At the HSE06 level, NiAuCu2Zn4 (space group R-3m) shows a density of states within about 0.4 eV of the Fermi energy of 0.226 states/eV per atom.

At the r2SCAN+SOC level, Sr substituting for Ba in BaPtGa2 (space group R-3m) (1 in 8) shows a density of states within about 0.4 eV of the Fermi energy of 0.643 states/eV per atom.

At the PBEsol level, a neutral W vacancy (site 2 of 2) in TiNbW2N4 (space group Pmm2) (32-atom cell) shows a density of states within about 0.4 eV of the Fermi energy of 0.261 states/eV per atom.

According to r2SCAN, orthorhombic Sr6Y3CdAg5 (space group No. 65) (pair in the close arrangement) has a density of states within about 0.4 eV of the Fermi energy of 0.874 states/eV per atom.